Calculated properties

Crystal & Functional & Energy from the start [eV] \\
\hline
Si: silicon with 1 B, 1 O and 1 H added, and 2 Si removed, structure 8b0e64 & PBEsol & -0.48 \\
HfO2: monoclinic HfO2 with 2 Al added, and 2 Hf and 1 O removed, structure 246b14 & PBEsol & -0.79 \\